diamond (C), substitutional La dopant (La_{C}), neutral, 1 unpaired electron | r2SCAN meta-GGA (remark: rough, as its electronic state depends on the k-points; the force constants are rough) | stretching force constant between La and C (the nearest C): 23.6 eV/Å² | stretching force constant between La and C (the 2nd to 4th nearest C): 22.1 eV/Å²